Computed values

Calculations on a neutral vacant Ga site (site 1 of 5) in Ga$_5$In$_3$N$_8$ (space group P3m1, trigonal) (48-atom cell) with r²SCAN yield a mean outward shift of the defect site's first shell of neighbours of 0.318 Å and a largest shift of a host atom of 0.352 Å. With GGA-PBEsol, we obtain for the (1 0 0) surface plane of wurtzite-derived MgGeN$_2$ (8.2 Å film) a surface energy of 1.74 J/m2. Calculations on SiTeS (space group I2$_1$2$_1$2$_1$, orthorhombic) with GGA-PBE yield a hole mass (harmonic mean over directions) of 0.762 m_e, a shear modulus (Hill average) of 13.54 GPa, a Young's modulus (Hill average) of 32.63 GPa, a highest zone-centre vibration of the computed cell of 486.3 cm⁻¹, an energy of mixing from SiS2 and SiTe2 in the I-42d structure of 30.97 meV/atom and a Poisson's ratio (Hill average) of 0.205. With GGA-PBE, we obtain for the (1 0 0) surface plane of Pd$_2$LaSb$_2$ (space group P4/nmm, tetragonal) (6.9 Å film) (remark: doubtful: it includes the strain energy of another functional's geometry) a surface energy of 0.67 J/m2. Calculations on a neutral vacant Sc site in AlScN$_2$ (space group R3m, rhombohedral) (28-atom cell, from the pure elements) with GGA-PBE yield a formation energy of 8.98 eV. With GGA-PBE, we obtain for a (0001) film of Zr$_3$CN (about 10 Å thick, with Si for the outermost C) a work function of 5.06 eV. Calculations on the (0001) surface plane of BiLi$_3$ (space group P6$_3$/mmc, hexagonal) (4.3 Å film) with GGA-PBE yield a surface energy of 0.36 J/m2. With GGA-PBE, we obtain for the (11-20) surface of SrCdZnAs2 (space group P3m1) (4.3 Å film) (remark: doubtful: it includes the strain energy of another functional's geometry) a surface energy of 0.50 J/m2. Calculations on a Zn atom occupying an Al lattice site in AlTi$_2$C MAX phase (space group P6$_3$/mmc, hexagonal) (12.5% Zn) with GGA-PBEsol yield a density of states within about 0.4 eV of the Fermi level of 0.437 states/eV per atom. Calculations on a neutral Ag interstitial in Ag2S (space group Cmcm) (under -1% of biaxial strain in the (001) plane, 24-atom cell, S-rich) with GGA-PBEsol yield a formation energy of 0.85 eV. Calculations on a neutral vacant N site (site 3 of 8) in Al$_7$GaN$_8$ (space group Pm, monoclinic) (32-atom cell, from the pure elements) with GGA-PBE (remark: doubtful: it includes the strain energy of another functional's geometry) yield a formation energy of 5.65 eV. Calculations on a Ga atom occupying a Si lattice site (site 2 of 4) in Pt$_3$TiSi$_4$ (space group Pm, monoclinic) (1 in 16) with r²SCAN yield a substitution energy of -0.08 eV.